Computed values

mBEEF gives Al5In3 [Amm2] (remark: doubtful: the cell and its end members may not have kept one structure) an enthalpy of mixing ΔH_mix with respect to pure P63/mmc aluminum and P63/mmc indium of 136.9 meV per atom.